First-principles data

Compound & Space group & Case & Method & Density of states within about 0.4 eV of the Fermi level [states/eV per atom] \\
\hline
Hf2ScCaN4 & Imma, #74 & neutral vacancy on the N sublattice (next to 2 Ca, 3 Hf and 1 Sc), 32 atoms per supercell & BEEF-vdW & 0.197 \\